B3LYP-D4/C-PCM with no outer waters predicts that the monocation [Al(C4H4O6)(H2O)4]⁺ in water solution (octahedral, singlet, ligand bound by 1 alcohol O and 1 carboxyl O, protonated at alcohol O and carboxyl O; ligand, in any protonation state: L-tartrate) has a bond length from Al to the ligand's alcohol O of 1.815 Å, a d(Al–O_carboxyl) of 1.874 angstrom, a distance from Al to the nearest coordinated water oxygen of 1.925 angstrom and a maximum Al–O(water) bond length of 1.953 angstrom. B3LYP-D4/C-PCM with no outer waters gives the water-solvated [Al(C4H3O6)(H2O)3] complex (octahedral, singlet, ligand bound by 1 alcohol O and 2 carboxyl O, protonated at alcohol O; ligand, in any protonation state: L-tartrate) a bond length from Al to the ligand's alcohol O of 1.811 Å, a d(Al–O_carboxyl) of 1.898 angstrom, a distance from Al to the nearest coordinated water oxygen of 1.937 angstrom and a maximum Al–O(water) bond length of 1.970 angstrom.